the gas-phase dissociative ionization e⁻ + SnCl2(NMe2) → SnCl2 + NMe2⁺ (rearranged) + 2 e⁻ by CCSD(T)//ωB97X-D3(BJ) (remark: not checked against measurements) → reaction threshold energy from thermochemistry at 0 K 6.78 eV